Relaxed structures from a DFT study of a Si vacancy near the interface of HfO2/SiO2 on Si(001)

They can include metastable forms and reference structures, such as a clean host or a free molecule. Learned potentials proposed many of the starting structures, and made any amorphous part.

A periodic cell (H8Hf66O260Si243, charge -1, net moment 1 μB), relaxed in HSE06:
577
Lattice="10.8885 10.8885 0 -10.8885 10.8885 0 1.0762 -0.3654 37.9438" pbc="T T T"
O -2.588 8.098 0.215
O -8.054 13.595 0.156
O 2.829 13.586 0.157
O -2.592 18.976 0.209
Si -1.444 9.249 0.28
Si -6.876 14.717 0.305
Si 4.001 14.711 0.311
Si -1.449 20.128 0.282
Si 1.576 1.71 0.431
Si 1.987 7.036 0.385
Si -6.814 9.368 0.446
Si 4.084 9.371 0.449
Si 1.569 12.593 0.433
Si 1.975 17.917 0.39
Si -3.707 6.96 0.51
Si -3.71 17.84 0.51
Si -1.74 3.547 0.638
Si -3.407 12.667 0.592
Si 7.478 12.658 0.598
Si -1.739 14.445 0.634
Si 0.222 8.126 1.559
Si -8.087 10.923 1.639
Si 2.801 10.921 1.64
Si 0.212 19.006 1.568
Si 3 5.439 1.728
Si -2.435 10.886 1.73
Si 8.45 10.872 1.733
Si -5.242 13.645 1.679
Si 5.641 13.639 1.681
Si 2.982 16.321 1.738
Si -2.607 5.365 1.812
Si -5.281 8.174 1.762
Si 5.61 8.167 1.764
Si -2.611 16.253 1.82
Si 0.078 2.737 1.867
Si 0.073 13.629 1.866
Si -1.128 6.774 3.005
Si -9.39 9.508 3.009
Si 1.502 9.514 3.014
Si -6.647 12.249 2.998
Si 4.239 12.239 3.006
Si -1.14 17.657 3.024
Si 1.535 4.136 3.08
Si -6.578 6.772 3.131
Si 4.314 6.776 3.141
Si 7.004 9.539 3.074
Si -3.886 9.559 3.063
Si 1.505 15.029 3.101
Si -1.131 1.263 3.199
Si -3.992 4.083 3.168
Si -1.138 12.168 3.208
Si -3.997 14.978 3.178
Si -2.566 2.681 4.441
Si 0.185 5.467 4.447
Si -2.51 8.15 4.375
Si -8.01 8.156 4.389
Si 2.884 8.167 4.398
Si -5.291 10.902 4.407
Si 5.598 10.878 4.414
Si -7.989 13.608 4.396
Si 2.895 13.616 4.389
Si -2.524 19.016 4.407
Si -5.271 5.447 4.542
Si -10.662 10.806 4.505
Si 0.228 10.823 4.502
Si -2.577 13.579 4.459
Si 0.139 16.346 4.492
Si 5.604 5.44 4.558
Si -1.176 4.059 5.772
Si 4.215 4.062 5.829
Si -3.85 6.813 5.805
Si 1.54 6.824 5.786
Si 7.006 6.8 5.848
Si -6.635 9.507 5.758
Si -1.183 9.488 5.797
Si 4.251 9.502 5.796
Si -9.31 12.226 5.792
Si 6.961 12.223 5.789
Si -3.948 12.252 5.808
Si 1.566 12.259 5.791
Si 4.228 14.952 5.811
Si 1.528 17.706 5.79
Si -1.182 20.356 5.807
Si -1.262 14.969 5.853
Si 0.197 2.703 7.132
Si -5.245 8.17 7.135
Si -2.556 10.877 7.115
Si 8.338 10.854 7.128
Si 0.169 13.609 7.147
Si 5.625 13.604 7.14
Si 2.884 16.343 7.141
Si -2.503 5.431 7.157
Si 2.858 5.446 7.154
Si 5.612 8.133 7.197
Si 0.182 8.153 7.157
Si -7.971 10.856 7.154
Si 2.922 10.912 7.153
Si -5.312 13.591 7.185
Si 0.155 19.001 7.179
Si -2.661 16.286 7.297
Si 1.586 4.025 8.505
Si -3.888 4.062 8.492
Si -6.608 6.788 8.488
Si -1.14 6.781 8.529
Si -3.878 9.528 8.499
Si 6.997 9.514 8.513
Si 1.52 9.563 8.476
Si -6.657 12.233 8.523
Si 9.713 12.215 8.473
Si -1.236 12.265 8.483
Si 4.296 12.259 8.518
Si 1.531 14.993 8.497
Si 1.535 20.375 8.491
Si 4.21 6.762 8.565
Si -1.212 17.657 8.553
Si -4.16 14.974 8.714
Si -5.239 5.429 9.85
Si 0.251 5.421 9.85
Si 2.904 8.238 9.827
Si -5.224 10.898 9.845
Si 0.126 10.889 9.82
Si 11.069 10.852 9.833
Si 8.367 13.587 9.846
Si 2.942 13.668 9.833
Si 3.133 2.897 9.89
Si 8.295 8.118 9.901
Si -7.951 8.16 9.851
Si -2.519 8.16 9.86
Si 5.683 10.912 9.863
Si -2.62 13.603 9.869
Si 0.176 16.316 9.893
Si 5.167 5.349 10.244
Si 1.659 1.407 10.966
Si 1.543 12.268 11.061
Si -1.154 4.073 11.168
Si -3.886 6.794 11.201
Si 1.636 6.81 11.176
Si 6.854 6.76 11.235
Si -6.532 9.507 11.183
Si -1.171 9.511 11.25
Si 4.346 9.541 11.19
Si 9.684 9.503 11.243
Si -1.249 14.965 11.195
Si 1.571 17.693 11.211
Si -3.878 12.204 11.284
Si 7.034 12.243 11.268
Si 4.322 14.98 11.262
Si 3.321 5.549 12.27
Si 0.283 2.653 12.354
Si -7.908 10.969 12.365
Si 2.964 10.988 12.386
Si 0.151 13.542 12.415
Si -2.506 5.453 12.536
Si 0.262 8.154 12.545
Si -5.198 8.152 12.61
Si 5.703 13.618 12.649
Si -2.595 16.353 12.565
Si 2.966 16.389 12.587
Si 0.214 19.056 12.57
Si 5.705 8.234 12.652
Si -2.552 10.817 12.685
Si 8.353 10.855 12.668
Si -5.159 13.533 12.718
Si 1.8 4.061 13.452
Si -9.194 9.593 13.715
Si 1.677 9.606 13.723
Si 1.519 14.928 13.681
Si -1.031 1.321 13.833
Si -1.095 6.791 13.891
Si -6.571 12.136 13.927
Si -1.11 12.2 13.908
Si 4.285 12.214 13.909
Si -1.176 17.699 13.907
Si -3.81 4.114 13.997
Si -6.617 6.888 14.03
Si 4.264 6.937 13.993
Si -3.882 15 14.032
Si -3.861 9.432 14.13
Si 7.03 9.527 14.158
Si 0.241 5.157 14.881
Si 2.681 2.532 14.981
Si 2.618 13.412 15.037
Si 0.04 16.07 15.04
Si 0.603 0.204 15.11
Si -2.038 2.974 15.102
Si 0.567 11.075 15.138
Si -7.595 8.741 15.193
Si 3.294 8.781 15.19
Si -5.764 10.334 15.228
Si 5.103 10.421 15.22
Si -2.15 13.855 15.176
Si -4.987 5.744 15.279
Si 5.852 5.791 15.282
Si -2.598 7.809 15.432
Si 8.243 7.858 15.445
O 1.559 1.465 15.508
O -0.829 4.031 15.49
O 1.569 12.285 15.581
O -1.027 14.961 15.664
O -3.778 6.733 15.751
O 7.064 6.781 15.752
H 0.997 5.74 16.014
H 0.83 16.703 16.12
O 3.047 3.358 16.339
O 3.043 14.23 16.378
O 0.333 10.262 16.548
O -2.683 13.078 16.515
O 8.291 13.133 16.46
O 0.375 21.191 16.538
H -5.488 10.759 16.631
H 5.352 10.859 16.625
O 5.125 5.436 16.702
O 2.516 8.674 16.668
O 5.165 16.269 16.69
O 2.504 19.53 16.665
O -1.944 8.099 16.924
O -1.973 18.999 16.938
Si 1.313 9.384 17.511
Si 1.315 20.27 17.502
Si 2.611 3.388 17.891
O -0.785 5.943 17.942
Si 2.604 14.291 17.928
O 6.511 14.404 17.861
O -4.374 14.478 17.867
Si -3.002 13.634 17.994
Si 7.924 13.619 17.953
O -0.829 16.837 17.989
O 1.105 4.003 18.066
Si 5.332 4.665 18.09
O 1.095 14.911 18.082
Si 5.355 15.511 18.088
Si -1.059 7.523 18.161
O 0.366 8.278 18.214
Si -1.085 18.426 18.173
O 0.343 19.179 18.195
O -1.633 3.526 18.461
O -8.213 12.787 18.496
O 2.671 12.812 18.549
O -1.641 14.393 18.486
O 3.855 4.187 18.587
Si -0.345 4.529 18.612
O 3.865 15.089 18.599
Si -0.367 15.416 18.634
O -8.887 10.262 18.678
O 1.988 10.283 18.678
O 7.551 12.391 18.916
O -3.424 12.44 18.977
O -4.903 5.538 19.27
O 5.936 5.581 19.286
Si -8.802 11.666 19.477
Si 2.073 11.672 19.501
O -1.836 7.745 19.603
O -1.849 18.667 19.618
O 0.582 1.278 19.861
O 0.57 12.174 19.88
O -4.216 10.108 19.969
O 6.687 10.105 19.956
O -0.16 4.771 20.191
Si -3.351 11.468 20.246
Si 7.562 11.462 20.224
O -0.166 15.652 20.211
O -1.759 11.171 20.439
O 9.147 11.156 20.464
Si -4.498 5.192 20.796
O -7.934 11.527 20.831
Si -4.511 16.096 20.797
O 2.938 11.512 20.852
Si -0.467 1.048 21.039
Si -0.493 11.942 21.044
O -3.059 4.548 21.108
O -3.069 15.448 21.087
Si -1.673 7.996 21.198
Si -1.685 18.897 21.215
Hf -4.882 8.816 21.28
Hf 6.006 8.823 21.27
O -5.611 15.072 21.44
O 5.277 15.069 21.436
O -4.516 6.671 21.483
O 6.37 6.681 21.497
O -0.525 8.966 21.603
O -3.81 12.122 21.641
O 7.074 12.133 21.603
O -0.535 19.858 21.633
O 3.257 5.794 21.665
O 3.253 16.678 21.667
Hf -1.154 4.487 21.802
Hf -1.174 15.377 21.813
O -0.826 2.434 21.88
O -6.726 8.256 21.874
O 4.164 8.261 21.89
O -0.851 13.325 21.89
O -3.027 8.561 22.009
O 7.85 8.576 22.023
O -1.554 6.591 22.059
O 1.567 7.737 22.144
O -1.571 17.485 22.064
O 1.567 18.626 22.145
O 2.845 3.185 22.166
Si 3.885 4.401 22.192
O 2.847 14.071 22.172
Si 3.888 15.287 22.193
O 0.201 0.307 22.319
O 0.158 11.191 22.327
Si 3.025 7.221 22.37
Si 3.026 18.108 22.366
O -5.45 10.269 22.573
O 5.435 10.279 22.558
Hf -7.756 11.959 22.746
Hf 3.132 11.957 22.762
O 0.395 4.829 23.145
Hf 0.703 9.263 23.119
O 0.386 15.718 23.148
Hf 0.713 20.153 23.126
Hf -3.306 6.647 23.302
O -8.275 9.994 23.268
O 2.6 9.991 23.272
Hf -3.314 17.544 23.316
Hf -4.309 11.759 23.523
Hf 6.586 11.767 23.496
O -6.005 12.838 23.565
O 4.892 12.845 23.558
O 1.598 1.85 23.724
O 1.583 12.738 23.715
O 3.84 4.629 23.847
O -4.414 5.03 23.826
O 3.843 15.517 23.848
O -4.42 15.921 23.828
Hf -0.44 1.572 23.932
O -2.028 4.887 23.937
Hf -0.452 12.46 23.941
O -2.036 15.778 23.944
O 3.351 7.238 24.042
O -5.001 7.626 24.035
O -2.482 12.898 24.005
O 8.415 12.896 23.985
O 3.354 18.129 24.039
O 5.883 7.629 24.052
Hf -6.436 9.219 24.121
Hf 4.453 9.22 24.112
Hf 1.848 3.859 24.177
Hf 1.843 14.746 24.174
Hf -0.465 6.06 24.719
O 0.574 7.856 24.652
O -0.247 10.641 24.729
O 10.647 10.644 24.724
Hf -0.466 16.949 24.723
O 0.577 18.744 24.657
O -2.168 7.457 24.771
O -2.165 18.349 24.778
O -4.666 10.177 24.895
O 6.224 10.186 24.877
Hf 5.042 5.943 24.993
Hf -3.39 14.522 25.016
Hf 7.507 14.519 25.009
Hf 5.047 16.832 24.988
O -7.172 11.238 25.081
O 3.714 11.246 25.064
O 0.117 3.083 25.255
O 0.117 13.974 25.257
O 1.373 5.511 25.452
O -4.318 12.591 25.523
O 6.579 12.592 25.508
O 1.373 16.398 25.452
Hf -6.356 13.094 25.704
Hf 4.54 13.099 25.696
O 2.714 3.034 25.895
O 2.716 13.918 25.887
O -5.307 14.918 25.933
O 5.589 14.919 25.93
Hf 2.157 7.342 26.005
O -7.177 8.794 26.023
O 3.709 8.801 26.014
Hf 2.159 18.227 26.008
O -4.195 6.295 26.333
O 6.695 6.292 26.334
O 3.751 6.05 26.508
O -2.276 9.786 26.516
O 8.615 9.787 26.512
O 3.754 16.934 26.505
O -1.103 6.02 26.598
O -1.103 16.908 26.601
Hf 6.834 10.67 26.738
Hf -2.587 7.599 26.774
Hf 8.302 7.6 26.778
Hf -0.358 10.451 26.784
Hf 10.534 10.452 26.783
Hf -4.058 10.666 26.754
O 1.462 0.794 26.86
O -2.903 3.774 26.908
O 1.283 9.143 26.869
Hf -7.864 10.489 26.915
Hf 3.024 10.493 26.906
O 1.46 11.683 26.856
O -2.906 14.664 26.913
O 1.284 20.03 26.872
O -0.957 1.477 27.047
O -0.958 12.366 27.047
Hf 0.936 2.731 27.159
Hf 0.936 13.62 27.157
O 4.695 11.812 27.34
O -6.197 11.814 27.353
O -4.382 8.851 27.567
O 6.504 8.857 27.559
Hf -4.38 4.936 27.894
Hf -4.381 15.828 27.9
O -0.914 7.951 28.017
O -0.915 18.839 28.021
O 1.94 6.923 28.063
O 1.943 17.81 28.064
O -0.505 3.934 28.2
O -3.63 12.05 28.182
O 7.257 12.05 28.172
O -0.504 14.823 28.201
O 2.237 3.805 28.321
O 2.239 14.692 28.318
Hf -2.017 13.407 28.383
Hf 8.87 13.406 28.381
Hf 3.376 5.489 28.494
O -2.863 6.191 28.542
O -5.983 14.595 28.476
O 4.907 14.592 28.47
Hf 3.378 16.374 28.492
O -2.864 17.081 28.547
Hf -0.932 5.878 28.742
Hf -0.933 16.766 28.745
O -5.674 6.42 28.845
O 5.213 6.424 28.845
O -8.115 9.734 28.881
O 2.776 9.737 28.871
O -0.266 10.346 28.865
O 10.623 10.346 28.863
Hf 0.831 8.528 28.974
Hf 0.83 19.416 28.977
Hf -5.298 12.79 29.205
Hf 5.591 12.786 29.202
O 0.916 1.887 29.361
Hf -5.125 8.357 29.394
Hf 5.762 8.363 29.388
O 0.916 12.776 29.36
O -3.594 14.371 29.413
O 7.294 14.37 29.411
O -5.487 10.51 29.656
O 5.4 10.515 29.655
O -7.165 12.418 29.9
O 3.723 12.419 29.894
O 0.174 6.953 30.108
O 0.176 17.839 30.109
Hf 2.349 2.992 30.205
Hf 2.35 13.88 30.204
O -1.625 12.772 30.268
O 9.261 12.771 30.266
O 2.888 5.125 30.375
O -3.519 8.228 30.381
O 7.367 8.235 30.378
O 2.889 16.012 30.374
Hf -7.281 10.389 30.531
Hf 3.603 10.391 30.527
Hf -0.001 11.389 30.582
Hf 10.886 11.388 30.582
O -1.35 4.656 30.767
O -1.35 15.545 30.767
O -6.472 8.507 30.905
O 4.414 8.509 30.899
O 0.901 9.373 30.881
O 0.891 20.26 30.884
O 5.848 13.395 31.249
O -5.039 13.395 31.25
Hf -2.965 14.143 31.405
Hf 7.923 14.144 31.403
O 1.935 0.859 31.605
O 1.937 11.75 31.604
O 1.062 3.702 31.67
O 1.062 14.59 31.669
Si -3.177 8.418 31.946
Si 7.709 8.421 31.943
Si -0.308 4.507 31.982
Si -0.308 15.395 31.981
O 3.509 3.405 32.06
O -3.822 4.931 32.098
Hf 0.271 7.88 32.146
O 3.509 14.293 32.06
O -3.821 15.82 32.097
Hf 0.267 18.767 32.148
O -1.717 7.856 32.191
O -1.721 18.744 32.188
O 2.399 7.23 32.259
O -3.422 9.962 32.328
O 7.466 9.963 32.329
O -1.011 10.995 32.276
O 9.876 10.998 32.277
O 2.397 18.117 32.262
Hf 2.517 5.203 32.463
Si -6.067 13.496 32.518
Si 4.823 13.498 32.519
Hf 2.516 16.091 32.463
O 0.353 5.828 32.615
O -3.071 12.605 32.632
O 7.817 12.608 32.632
O 0.352 16.715 32.617
O -7.689 9.852 32.704
O 3.201 9.853 32.701
O -4.377 7.599 32.767
O 6.508 7.6 32.762
O 4.729 5.969 32.949
Si -2.477 11.147 32.932
Si 8.411 11.149 32.933
O -6.652 12.017 32.872
O 4.237 12.018 32.875
Hf -6.836 7.969 32.972
Hf 4.054 7.97 32.967
Si -8.161 11.373 32.997
Si 2.729 11.374 32.996
O 4.73 16.858 32.952
O -1.109 3.604 33.098
Si -4.511 5.951 33.107
Si 6.377 5.952 33.105
O -1.109 14.489 33.096
O 0.279 8.718 33.941
O -5.473 14.196 33.862
O 5.413 14.197 33.866
O 0.274 19.605 33.943
O 1.905 0.788 34.313
O 1.905 11.676 34.313
O 2.44 5.223 34.42
O 2.441 16.108 34.42
O -3.709 5.845 34.521
O -3.712 16.736 34.52
O -2.626 10.965 34.553
O 8.261 10.967 34.553
Si -0.906 3.44 34.759
O 3.414 7.633 34.819
Si -0.908 14.327 34.757
O 3.412 18.518 34.824
O 0.616 2.884 35.105
O 0.614 13.77 35.106
O 3.475 2.518 35.342
O -1.27 4.908 35.312
O -1.639 7.456 35.257
O -2.102 13.393 35.268
O 3.473 13.404 35.346
O 8.789 13.394 35.269
O -1.273 15.795 35.307
O -1.642 18.343 35.259
Si 2.442 6.47 35.446
Si -0.148 8.136 35.376
Si -5.79 13.67 35.391
Si 5.096 13.671 35.395
Si 2.439 17.353 35.448
Si -0.15 19.021 35.378
Si 1.945 1.943 35.464
Si -2.418 6.059 35.497
O -4.695 12.452 35.515
O 6.195 12.457 35.52
Si 1.942 12.829 35.465
Si -2.421 16.944 35.497
Si -3.083 12.131 35.572
Si 7.807 12.133 35.575
O 0.934 6.991 35.724
O 0.93 17.873 35.72
O -0.103 9.204 36.626
O -5.469 14.661 36.642
O -0.102 20.086 36.63
O 5.411 14.661 36.65
O 1.857 1.238 36.915
O 2.857 5.901 36.908
O 1.851 12.124 36.916
O 2.85 16.784 36.911
O -3.049 5.997 36.988
O -3.051 16.876 36.988
O -2.756 11.677 37.074
O 8.135 11.675 37.075
H -0.197 3.591 37.243
H -5.096 9.572 37.173
H 5.808 9.582 37.184
H -0.192 14.501 37.244
O -6.826 7.875 37.919
O 4.076 7.879 37.91
